Within r2SCAN, tetragonal Ti₅InSb₂ (space group I4/mcm, No. 140) is found to have a formation energy of -0.48 eV/atom.

monoclinic Ag₃GeBr₂F₆ (space group C2/m, No. 12) was studied in r2SCAN, where its states at the Fermi level equals 0.42 per eV per atom.

Within r2SCAN+rVV10, rhombohedral Rb₄TlLa₃S₈ (space group R-3m, No. 166) is found to have a mean electron effective mass of 0.29 m_e.

rhombohedral LaFe₁₂B₆ (space group R-3m, No. 166) was studied in r2SCAN, where its site moments (La) equals -0.17 μB and its site moments (B) equals -0.19 μB.

Within r2SCAN, rhombohedral Ba₄LuRe₂O₁₂ (space group R-3m, No. 166) is found to have a states at the Fermi level per eV per atom of its element (Ba 5d) of 0.085, a states at the Fermi level per eV per atom of its element (Lu 5d) of 0.12, a states at the Fermi level per eV per atom of its element (Lu 4f) of 0.007, a states at the Fermi level per eV per atom of its element (Re 5d) of 1.41 and a states at the Fermi level per eV per atom of its element (O 2p) of 0.14.

rhombohedral HfP (space group R3m, No. 160) was studied in r2SCAN, where its mean interband ε2 from 800 to 2500 nm equals 35.

C20H16Cd2N10O16 (space group P-1) was studied in r2SCAN+rVV10, where its elastic constant (C45) equals -6.4 GPa, its elastic constant (C46) equals 1.3 GPa and its elastic constant (C56) equals -1.2 GPa.

Within r2SCAN, tetragonal Sc₂Hf₂Ag (space group I4/mmm, No. 139) is found to have a states at the Fermi level of 0.96 per eV per atom.

Within r2SCAN+U, LiVO(AsO4) (space group Pnma) is found to have a mean spins with what they induce (V) of 1 μB.

Within r2SCAN+rVV10 shifted to the HSE06 gap, C14H10N4 (space group P21/c) is found to have a refractive index at long wavelengths of 1.75, an electronic permittivity of 3.07, a refractive index at 589 nm of 1.79, a birefringence at long wavelengths of 0.130, a birefringence at 589 nm of 0.145 and a Abbe number of 32.

Within r2SCAN, NbVCo2Sn2 (space group Pm) is found to have a formation energy of -0.18 eV/atom.

Zr2NbGe2 (space group P4/mbm) was studied in r2SCAN, where its states at the Fermi level equals 0.38 per eV per atom.

Within r2SCAN, monoclinic Na₃La₂TiS₆ (space group C2/m, No. 12) is found to have a formation energy of -1.90 eV/atom.

trigonal K₂PtC₂ (space group P-3m1, No. 164) was studied in r2SCAN shifted to the HSE06 gap, where its refractive index at long wavelengths equals 2.55, its electronic permittivity equals 6.52, its refractive index at 589 nm equals 2.75, its birefringence at long wavelengths equals 1.554, its birefringence at 589 nm equals 2.062 and its onset of direct absorption at 1 per μm equals 1.66 eV.

rhombohedral Ba₂HfIrO₆ (space group R-3m, No. 166) was studied in r2SCAN, where its states at the Fermi level per eV per atom of its element (Ba 5d) equals 0.047, its states at the Fermi level per eV per atom of its element (Hf 5d) equals 0.056, its states at the Fermi level per eV per atom of its element (Ir 5d) equals 1.98 and its states at the Fermi level per eV per atom of its element (O 2p) equals 0.21.

Within r2SCAN+U+rVV10, monoclinic FePtBr₆ (space group C2/c, No. 15) is found to have an electron mass (at 7° from [10−1]) of 2.6 m_e, an electron mass (at 27° from [101]) of 3.1 m_e and an electron mass (along b) of 4.0 m_e.

Within r2SCAN, rhombohedral Sc₂BiSe (space group R-3m, No. 166) is found to have a wavelength (dip in reflectance) of 690 nm and a reflectance (dip in reflectance) of 37 %.

Within r2SCAN, rhombohedral K₆TlF₁₂ (space group R-3, No. 148) is found to have an electrons per atom (filled shells, F 2p) of 5.6 and a band centre from the valence band top (filled shells, F 2p) of -1.32 eV.

Gd2Al3Ge4 (space group Cmce) was studied in r2SCAN, where its volume equals 19.4 Å³/atom.

Within r2SCAN, monoclinic Sr₃Ga₄Sn₂ (space group C2/m, No. 12) is found to have a colour CIELAB (L*) of 75, a colour CIELAB (a*) of -2, a colour CIELAB (b*) of 5 and a colour CIELAB (C*) of 5.

Within r2SCAN + spin-orbit coupling, orthorhombic K₂PdI₂Br₂ (space group Pmm2, No. 25) is found to have a valence spin splitting of 0.00 meV and a conduction spin splitting of 0.00 meV.

Within r2SCAN, tetragonal Ti₂Rh₂Cu₂InAl (space group P-4m2, No. 115) is found to have a mean Bader charge (Ti) of 1.44 e, a mean Bader charge (Rh) of -1.78 e, a mean Bader charge (Cu) of -0.58 e, a mean Bader charge (In) of 0.16 e and a mean Bader charge (Al) of 1.69 e.

Within r2SCAN shifted to the HSE06 gap, orthorhombic Y₃MnS₆ (space group Cmc2₁, No. 36) is found to have a refractive index at long wavelengths of 2.74, an electronic permittivity of 7.50, a refractive index at 589 nm of 2.43, a birefringence at long wavelengths of 0.432, a birefringence at 589 nm of 0.330 and an onset of direct absorption at 1 per μm of 0.87 eV.

Within HSE06, hexagonal In₃Ta₃O₆(BO₃)₂ (space group P-62m, No. 189) is found to have a theoretical band gap of 2.21 eV.

trigonal Hf₃NbSn₂C₂ (space group P3m1, No. 156) was studied in r2SCAN, where its plasma frequency equals 4.58 eV, its rms Fermi velocity equals 5.40 ×10⁵ m/s, its resistivity times mean free path equals 15.1 ×10⁻¹⁶ Ω m², its lowest plasma frequency equals 2.98 eV, its highest plasma frequency equals 5.19 eV and its resistivity times mean free path along best axis equals 11.9 ×10⁻¹⁶ Ω m².

rhombohedral Zr₃Ta₂C₅ (space group R-3m, No. 166) was studied in r2SCAN, where its states at the Fermi level per eV per atom of its element (Zr 4d) equals 0.23, its states at the Fermi level per eV per atom of its element (Ta 5d) equals 0.43 and its states at the Fermi level per eV per atom of its element (C 2p) equals 0.16.

Within r2SCAN, hexagonal TaCr (space group P6₃/mmc, No. 194) is found to have a states at the Fermi level of 0.61 per eV per atom.

K2ThGeTe4 (space group P2/m) was studied in r2SCAN+rVV10, where its band centre from the valence band top (filled shells, Ge 4s) equals -6.47 eV, its electrons per atom (filled shells, Ge 4p) equals 2.0, its electrons per atom (filled shells, Te 5s) equals 1.7, its band centre from the valence band top (filled shells, Te 5s) equals -10.13 eV, its electrons per atom (filled shells, Te 5p) equals 4.6 and its band centre from the valence band top (filled shells, Te 5p) equals -1.59 eV.

tetragonal BaMgIrGa₂ (space group P4/mmm, No. 123) was studied in r2SCAN (remark: metallic, and in good metals electrons carry most of the heat), where its bulk over shear modulus equals 1.79, its longitudinal sound speed equals 4.32 km/s, its transverse sound speed equals 2.44 km/s, its mean sound speed equals 2.72 km/s, its Debye temperature equals 282 K and its minimum lattice thermal conductivity equals 0.62 W/(m K).

Cs2CaNb2O7 (space group I4/mmm) was studied in r2SCAN, where its energy above hull equals 38 meV/atom, its cohesive energy equals 5.81 eV/atom and its density equals 5.21 g/cm³.

Within r2SCAN, orthorhombic LaWC₂ (space group Pnma, No. 62) is found to have a mean interband ε2 from 800 to 2500 nm of 23.

tetragonal Cs₄NaAg₃F₁₂ (space group I4/mmm, No. 139) was studied in r2SCAN, where its formation energy equals -2.23 eV/atom.